First-principles data

CdHg5Se2Te4 [#8] by DFT (PBEsol) -> volume per atom 32.5 Å³ per atom
PbO2 [#12], 3 GPa by DFT (PBEsol) -> density of electronic states g(E) within roughly 0.2 eV on either side of the Fermi level 0.121 states/eV per atom